## Ba1 O6 Sn1 Ti1 Zr1 (F-43m)
PBEsol results
calculated minimum direct band gap: 2.461 eV